First-principles data

We ran PBEsol+D3(BJ) on Li₂CaMgI₆ (R3) and found that its formation enthalpy is -1.64 eV atom⁻¹.
We ran SevenNet-l3i5 (machine-learned potential) on Hf4Pt3Au (Pm) and found that its formation enthalpy is -0.99 eV atom⁻¹.
We ran LDA on RuNi3Cu4 (P-4m2) (remark: doubtful) and found that its formation enthalpy is 0.15 eV atom⁻¹.
We ran r2SCAN+rVV10 on SnBiSbTe₄ (P2₁/m) and found that its formation enthalpy is -0.22 eV atom⁻¹.
We ran GGA-PBEsol on Li₂Nb₂SeS₅ (Cm) and found that its formation enthalpy is -1.09 eV atom⁻¹.
When PbCdSn₂S₄ (P2/m) is calculated with HSE06, the formation enthalpy is -0.42 eV atom⁻¹.
When GaBSi₄Sb₂ (I4̄) is calculated with LAK (remark: doubtful: it includes the strain energy of another functional's geometry), the formation enthalpy is 0.17 eV atom⁻¹.
We ran GGA-PBEsol on TiNbC₂ (P4/mmm) and found that its formation enthalpy is -0.82 eV atom⁻¹.
When CaCoNiSi2 (I-4m2) is calculated with PET-OMat-S (machine-learned potential), the formation enthalpy is -0.62 eV atom⁻¹.
We ran optB86b-vdW on LuAgP2 (P4/nmm) (remark: doubtful: it includes the strain energy of another functional's geometry) and found that its formation enthalpy is -0.71 eV atom⁻¹.
When La3LuRu4Sn2 (Amm2) is calculated with SOGGA (remark: doubtful: it includes the strain energy of another functional's geometry), the formation enthalpy is -0.33 eV atom⁻¹.
We ran HSE06 on MgHgGe₂As₄ (I4̄) and found that its formation enthalpy is -0.20 eV atom⁻¹.
When MoPtAl (Cmmm) is calculated with RPA@r2SCAN, the formation enthalpy is -0.42 eV atom⁻¹.
We ran BEEF-vdW on TaWPtS6 (Cm) (remark: doubtful: it includes the strain energy of another functional's geometry) and found that its formation enthalpy is -0.63 eV atom⁻¹.
When BaCaZnS₃ (Cmcm) is calculated with LDA (remark: doubtful: it includes the strain energy of another functional's geometry), the formation enthalpy is -1.80 eV atom⁻¹.
When Au₄Ag (I4/m) is calculated with GGA-PBEsol, the formation enthalpy is -0.03 eV atom⁻¹.
When CuNi₂AuIn₂ (Cmmm) is calculated with TPSS (remark: doubtful: it includes the strain energy of another functional's geometry), the formation enthalpy is 0.03 eV atom⁻¹.
We ran BEEF-vdW on beta-CeZnPO (remark: doubtful: it includes the strain energy of another functional's geometry) and found that its formation enthalpy is -1.84 eV atom⁻¹.
When MgFe₂Pd₉ (I4/mmm) (I4/mmm order with 56% unlike pairs) is calculated with r²SCAN, the formation enthalpy is -0.26 eV atom⁻¹.
When AgScSe2 (P3m1) is calculated with SCAN (remark: doubtful: it includes the strain energy of another functional's geometry), the formation enthalpy is -1.23 eV atom⁻¹.
We ran r²SCAN on Sr₃MoS₆ (C2/m) and found that its formation enthalpy is -1.47 eV atom⁻¹.
We ran GGA-PBEsol on TaAuGa2 (P4/mmm) and found that its formation enthalpy is -0.21 eV atom⁻¹.
When K2BaIrO4 (I-4m2) is calculated with GGA-PBEsol, the formation enthalpy is -1.60 eV atom⁻¹.
We ran PET-OMat-S (machine-learned potential) on Cu₅RuAl₆ (Cmmm) and found that its formation enthalpy is -0.31 eV atom⁻¹.